{"formula": "unsupported (101) thin film of I41/amd anatase TiO2 with a thickness of 6 metal-atom layers", "case": "2×1 cell, bare, doped with 2 Lu for Ti and 1 O vacancy per 39 Å² cell, dopants in the middle layers", "xc": "r2SCAN+rVV10", "remark": "not checked against measurements; the k-mesh can miss a band edge; 4f levels left out", "ionization potential (IP) at the face with the higher vacuum level [eV]": 7.73, "surface ionization potential on the side where the vacuum level lies lower [eV]": 7.23, "EA (higher-vacuum-level surface) [eV]": 5.21, "lower-vacuum-level-side electron affinity [eV]": 4.71, "calculated band-gap energy (counting any surface states) [eV]": 2.5}
{"formula": "ZrSiO4", "sg": "I41/amd", "case": "vacancy of Zr, net spin 1 μB at charge -1 and 0 μB at charge -2", "xc": "r²SCAN", "remark": "one charge is never the lowest (negative U); such values missed their lab check", "effective phonon energy at charge -1, -1/-2 configuration coordinate [meV]": 33, "Franck–Condon relaxation energy in charge state -2 after a vertical transition from charge state -1 [eV]": 1.12, "HR factor, q = -2, starting at the q = -1 geometry": 20, "effective phonon energy at charge -2, -1/-2 configuration coordinate [meV]": 49, "FWHM at 0 K of the luminescence from electron capture by a centre of charge -1 [eV]": 0.64}
{"formula": "wurtzite zinc oxide", "case": "complex formed by zinc-site copper and zinc-site sodium (Cu_Zn–Na_Zn), charge 0, spin 1, about Cs symmetry, nucleus: O with 1 Cu at 1.84 Å, 2 Zn at 1.97 Å and 1 Na at 2.25 Å, 1.84 Å from the atom with the most spin", "xc": "HSE", "a_iso(¹⁷O) [MHz]": -20.8, "axial component of the ¹⁷O hyperfine tensor, (A∥ − A_iso)/2 [MHz]": -20.9, "Voronoi spin population of the atom [electrons]": 0.300, "s-orbital spin population in the atom's PAW sphere [electrons]": 0.007, "spin-up minus spin-down p occupation in the atom's PAW sphere [electrons]": 0.257}
{"formula": "diamond cubic silicon", "case": "complex formed by a substitutional gold dopant and a substitutional tin dopant (Au_Si–Sn_Si), net spin 2 μB at charge +1 and 1 μB at charge 0", "xc": "r²SCAN", "remark": "the spin is unsure; a lower electronic state was found; from an extrapolated curve; such barriers missed their lab check, and real ones can be far lower", "E_b,p (classical, CC diagram, q = 0 before capture) [eV]": 0.01}